DFT results

When GdAl2Si2 (space group P-3m1) is calculated with r2SCAN meta-GGA, the calculated band gap is 0.00 eV.
When the tungsten dioxide (110) surface (space group Fm-3m) (8.6 Å film) is calculated with HSE06 hybrid DFT, the calculated band gap is 0.00 eV.